| Formula | Symmetry | System | Method | Calculated band gap Eg [eV] |
|---|---|---|---|---|
| SnSiO4 | Pmn21 | - | GW (G₀W₀@PBE) | 4.0 |
| Al4P3As | R3m | (11-20) surface, 5.9 Å film | PBE+D3 | 0.3 |
| InAl2N3 | P3m1 | - | HSE06@PBE | 2.2 |
| BeF2 | P6222 | (10-11) surface, 10.0 Å film | GGA-PBEsol | 6.1 |